crystal & space group & system & method & remark & result \\
\hline
clean Mo(110) surface & - & C atom (bonded to 2 H and 2 C; one of 2 alike) of intact adsorbed BuSH, coverage = 0.89/nm2 & r2SCAN ΔSCF on r2SCAN+rVV10 geometries & not checked against measurements; at best metastable, as a reacted form is lower & initial-state part of the C 1s shift (relative to C bonded to 2 H and 2 C in gaseous BuSH, 1.52 and 1.53 Å from its heavy neighbours, after adding the adsorbate-free surface's work function) 0.84 eV \\
SiO$_{2}$ (amorphous, ordinary density, from bond switching) & - & one CO2 molecule & transition-state theory on rev-vdW-DF2 on r2SCAN+rVV10 geometries & not checked against measurements; the glass is a bond-switching model; may hold only below about 10^4 Pa; uncertain by an order of magnitude or more; a real film may be far more permeable & log10 of the permeability in mol/(m s Pa) (dilute gas, 25 °C, median over 5 cells) -30.0 \\
gas-phase dissociative ionization e⁻ + InMe3(C2H4) → InMe3⁺ + C2H4 + 2 e⁻ & - & - & r2SCAN-D4//ωB97X-D3(BJ) & not checked against measurements & thermochemical threshold energy at 0 K 8.07 eV \\
the gas-phase reaction Zr(N(CH3)2)3Cp → ZrH(N(CH3)2)2Cp + CH3NCH2 & - & - & rev-vdW-DF2//PBE0-D3(BJ) & not checked against measurements & reaction enthalpy at 298 K 172.8 kJ/mol \\
Ta at the (10-13)[1-210] symmetric tilt grain boundary in hcp Ru & - & substituting for Ru 3.6 Å from the boundary plane, one solute atom per 0.67 nm² & r²SCAN & this method missed its lab check & segregation energy from a substitutional site in bulk Ru (negative if bound) -0.02 eV \\
monoclinic HfO$_{2}$ & P2$_{1}$/c, monoclinic & Ir at an interstitial site (Ir$_{\mathrm{i}}$), net spin moment: 1 μB for charge 0, 0 μB for charge -1, metastable defect configuration for charge -1 & r²SCAN & one charge is never the lowest (negative U); such values missed their lab check & relaxation energy (charge 0, from the geometry of charge -1) 1.25 eV; Huang Rhys factor (charge 0, from the geometry of charge -1) 43; effective phonon energy (charge 0, along the 0/-1 configuration coordinate) 25 meV; relaxation energy (charge -1, from the geometry of charge 0) 1.27 eV; Huang Rhys factor (charge -1, from the geometry of charge 0) 40; effective phonon energy (charge -1, along the 0/-1 configuration coordinate) 27 meV \\
oxidation of the Si–Si bond in the silicon cluster model SiH$_{2}$(SiH$_{3}$)-SiH$_{3}$ by ClO⁻ in aqueous solution & - & extra explicit H2O: 3, etchant: 1 mol/L, reaction type: multistep oxidation & LC-ωPBE-D3(BJ)/SMD//B3LYP-D4 & this method missed its lab check & Gibbs energy of the reactant complex relative to the separated reactants (25 °C) 44.3 kJ/mol; Gibbs energy of the first transition state relative to the separated reactants (Si-O forms, 25 °C) 57.3 kJ/mol; Gibbs energy of the intermediate relative to the separated reactants (adduct, 25 °C) 53.4 kJ/mol; Gibbs energy of the second transition state relative to the separated reactants (Si-O forms, Si-Si breaks and O-Cl breaks, 25 °C) 81.4 kJ/mol; Gibbs energy of the product complex relative to the separated reactants (25 °C) -432.3 kJ/mol \\
gas-phase dissociative electron attachment e⁻ + SiH2(SiMe3) → SiH(SiMe3) + H⁻ & - & - & B2GP-PLYP-D3(BJ)//ωB97X-D3(BJ) & not checked against measurements & thermochemical threshold energy at 0 K 2.62 eV \\
In-Zn-O in the amorphous phase (In:Zn at. ratio 1:1) & - & O atom (bonded to 3 In and 1 Zn; 3.71 Å from the defect) at an O vacancy (charge 0; the missing O was bonded to 4 In; nearest metals In at 1.7 Å, In at 2.2 Å, In at 2.3 Å, In at 2.6 Å and Zn at 3.1 Å) & r²SCAN & such values missed their lab check; a learned potential made the glass; includes a lasting rearrangement of the glass & quadrupole coupling C_Q of ¹⁷O -1.74 MHz; field-gradient asymmetry η 0.82 \\
a-Ta$_{2}$O$_{5}$ with an OH site density of 4.7 sites/nm² & - & reaction O-H* + MoOF4 → O-MoOF3* + HF, surface cell area 1.27 nm², p = 10 Pa & transition-state theory on ωB97M-V//r2SCAN+rVV10 & r2SCAN+rVV10 missed its lab check on sticking probabilities; a lower path may exist; a proton moves first, over the path's highest saddle; includes a surface proton's move; one patch of a glass that a learned potential made; the slab has a lower form; with estimated vibrations & log10 of the net rate per site in s⁻¹, ignoring competing reactions (150 °C) 4.3; log10 of the net rate per site in s⁻¹, ignoring competing reactions (250 °C) 4.2; log10 of the net rate per site in s⁻¹, ignoring competing reactions (350 °C) 4.2; log10 of the net rate per site in s⁻¹, ignoring competing reactions (450 °C) 4.2 \\
MoP & P$\bar{6}$m2, hexagonal & unsupported (10$\bar{1}$0) film with a thickness of 0.56 nm, made, asymmetric slab of 4 atomic layers, P-terminated top surface, T = 300 K, transport along [0001] & PBEsol + non-self-consistent spin-orbit coupling on rescaled r2SCAN geometries & not checked against measurements & ballistic conductance per width (Fermi level shifted by -0.2 eV) 7.07 G₀/nm; ballistic conductance per width (Fermi level shifted by -0.1 eV) 6.09 G₀/nm; ballistic conductance per width (Fermi level shifted by +0.1 eV) 4.65 G₀/nm; ballistic conductance per width (Fermi level shifted by +0.2 eV) 4.97 G₀/nm \\
amorphous Si$_{3}$N$_{4}$ surface with 4.3 NH$_{2}$ nm⁻² and 4.3 NH nm⁻² & - & reaction N-H* + HfCl4 → N-HfCl3* + HCl at a full inhibitor layer of acetylacetone (enol) (bound by Hacac + NH2* → C5H7O2* + NH3; 3.4 per nm²), less one molecule per cell,, A = 1.16 nm² per cell & ωB97M-V//r2SCAN+rVV10 & not checked against measurements; from a constrained structure, not a true saddle; its edge-sharing tetrahedra may be unusually reactive; one patch of a glass that a learned potential made; the slab has a lower form & transition-state energy (relative to the separated reactants) -0.43 eV; activation barrier (from the adsorbed state) 1.13 eV; shift of the transition-state energy by the inhibitor (inhibited less uninhibited surface, each at its best site) 0.90 eV \\
CH3C(CH3)O adsorbed on W(110) & - & - & r2SCAN+rVV10//rev-vdW-DF2 & the same calculation in rev-vdW-DF2 missed its lab check & adsorption energy (negative if bound) -2.25 eV; formation energy (against CH4(g), H2O(g) and H2(g)) 0.98 eV \\
gaseous NbOBr⁺ & - & doublet, cation of: bromooxoniobium & ωB97X-D3(BJ) & - & zero-point energy 0.103 eV \\
exchange reaction AlH(CH$_{3}$)$_{2}$(g) + SiCl$_{4}$(g) → AlH(CH$_{3}$)Cl(g) + SiCl$_{3}$CH$_{3}$(g) & - & - & transition-state theory with Eckart tunneling on PBE0-D3(BJ)//ωB97X-D3(BJ) & not checked against measurements & log10 of the rate constant in cm³ molecule⁻¹ s⁻¹ (100 °C, high-pressure limit) -25.5; log10 of the rate constant in cm³ molecule⁻¹ s⁻¹ (200 °C, high-pressure limit) -23.3; log10 of the rate constant in cm³ molecule⁻¹ s⁻¹ (300 °C, high-pressure limit) -21.9; log10 of the rate constant in cm³ molecule⁻¹ s⁻¹ (400 °C, high-pressure limit) -20.8 \\
gaseous CBr2I2⁻ & - & doublet, anion of: dibromodiiodomethane & ωB97X-D3(BJ) & - & zero-point energy 0.145 eV; lowest harmonic wavenumber 47 cm-1; highest harmonic wavenumber 676 cm-1 \\
Co(0001) carrying one adatom & - & reaction Co* + CO(g) → Co(CO)* at the added Co atom (originally bonded to 3 Co), surface area of 1.31 nm² per cell & rev-vdW-DF2//r2SCAN+rVV10 & not checked against measurements; a state may be metastable & reaction energy of the ligand's uptake -1.38 eV \\
tetragonal P42/nmc ZrO$_{2}$ with La and Nb substituting 3.12% and 3.12% of the cations, respectively & - & zero pressure, one Zr$_{30}$LaNbO$_{64}$ SQS & HSE06 & not checked against measurements & theoretical band gap (counting any defect levels) 5.08 eV \\
am-Ga$_{2}$O$_{3}$ & - & O atom (bonded to 3 Ga at 1.84 to 2.15 Å), defect-free, melt-quenched sample 4 & HSE06 on r2SCAN geometries & such values missed their lab check; a learned potential made the glass & quadrupole coupling C_Q of ¹⁷O 4.31 MHz \\
O-vacancy defect near the interface of an amorphous SiO$_{2}$ film on amorphous InGaZnO$_{4}$ (model #2) & - & at a depth of 1.3 Å in amorphous InGaZnO$_{4}$ from interface 2, with 2 In and 1 Zn nearest neighbors, E$_{F}$ = E$_{VBM}$ of a-InGaZnO$_{4}$, relative to molecular O$_{2}$ & r²SCAN & one site in one model; not checked against measurements & formation energy (charge 0) 3.48 eV \\
the gas-phase reaction CdEt → Cd + Et & - & - & r2SCAN-D4//PBE0-D3(BJ) & - & bond dissociation enthalpy at 298 K 28.8 kJ/mol \\
dimerized Si(100)-(2×1) slab with one Si–OH and one Si–H bond per dimer (all Si–OH on the same side of the row) & - & band of the bend of SiH bonded to three Si (2 modes per cell) at the reacting site after the step O-H* + HfCl4 → O-HfCl3* + HCl, in-plane cell area of 1.2 nm² & rev-vdW-DF2 & not checked against measurements; the product may have lower forms & infrared intensity (per cell, field normal to the surface) 0.5 km/mol \\
adsorbed SiH$_{2}$F on Rh(211) & - & - & rev-vdW-DF2 & this method missed its lab check; a bond is so stretched that an adsorbate may be little more than its pieces; some starts fell apart, so it may be short-lived & formation energy (against HF(g), SiH4(g) and H2(g)) -3.04 eV \\
wurtzite Al$_{0.75}$Sc$_{0.25}$N alloyed with Ga at 8.33% of the cation sites & - & film orientation (0001), biaxial strain 0%, one Al$_{32}$Sc$_{12}$Ga$_{4}$N$_{48}$ SQS, switching path: uniform, via layered hexagonal & LDA & - & spontaneous polarization (half the charge switched along c) 118.4 μC/cm² \\